HfV2H4 (space group I41/a)
functional: DFT-PBEsol
compression modulus: 183 GPa

ScHBr$_{2}$ (space group Immm, orthorhombic)
functional: DFT-r2SCAN
magnetization M: 0.00 μB per atom

Ge$_{3}$P$_{4}$ (space group P$\bar{4}$3m, cubic)
functional: r2SCAN+rVV10
mean atomic volume: 20.1 Å³ per atom

Y$_{5}$Sb$_{4}$ (space group I4/m, tetragonal)
functional: DFT-r2SCAN
formation enthalpy: -1.15 eV per atom

NdCoSi3 (space group I4mm)
functional: DFT-r2SCAN
shear modulus: 76.6 GPa
tensile modulus: 191 GPa

Ti$_{2}$Mn$_{4}$Al$_{3}$ (space group P$\bar{3}$m1, trigonal)
functional: DFT-r2SCAN
highest magnetic moment on any atom: 3.11 μB
spontaneous magnetization: 0.00 T
absolute DOS spin polarization at E$_{F}$: 0.00 %

Ba4Fe4O11 (space group Amm2)
functional: DFT-r2SCAN
shear modulus: 55 GPa
tensile modulus: 143 GPa

HfMnAl (space group Imma, orthorhombic)
functional: DFT-r2SCAN
highest magnetic moment on any atom: 3.25 μB
spontaneous magnetization: 0.00 T
absolute DOS spin polarization at E$_{F}$: 0.00 %
ferromagnetic stabilization energy relative to the lowest competing magnetic order: -9.1 meV per magnetic atom

ZrCoGe$_{2}$ (space group P4/nmm, tetragonal)
functional: DFT-r2SCAN
compression modulus: 118 GPa

Nd$_{3}$CoP$_{2}$ (space group Pnma, orthorhombic)
functional: PBEsol+DMFT at 600 K with a fixed double counting
remark: 4f levels left out
magnetic-ion share of the DMFT DOS at the gap edge where that share is smaller (0 if gapless or if a wide band sets the gap): 0.00 %

double perovskite LiLa$_{2}$MoO$_{6}$ (11$\bar{3}$) surface
functional: DFT-r2SCAN
remark: perhaps lowered by a distortion
surface energy γ: 0.90 J/m2

TiAl$_{2}$ (131) surface (space group Cmmm, orthorhombic)
functional: DFT-r2SCAN
surface energy γ: 1.62 J/m2